First-principles data

rubidium hexafluorotantalate (RbTaF6) [Fm-3m, cubic], uniaxial [111] strain of +3%, laterally clamped
functional: r2SCAN
remark: without LO-TO splitting
maximum zone-center phonon frequency (no LO-TO splitting): 688 cm-1

As2CaMg2 [P-3m1, trigonal]
functional: HSE12
calculated VBM–CBM gap: 2.1 eV

Ca2SSe [P4/mmm], on the lattice of Sr2SSe
functional: SCAN
calculated minimum direct band gap: 2.936 eV

HfZr2Co3Zn3In3 [Imm2], +1% biaxial strain in the (001) plane
functional: PET-MAD-S 1.6 (machine-learned potential)
remark: without LO-TO splitting
maximum zone-center phonon frequency (no LO-TO splitting): 227 cm-1